Simulation summary

Crystal & Space group & Case & Functional & κL,c (300 K, BTE, HSE06) [W m⁻¹ K⁻¹] \\
\hline
TlTiSbO6 & P312 & temperature: 300 & HSE06 & 4.95 \\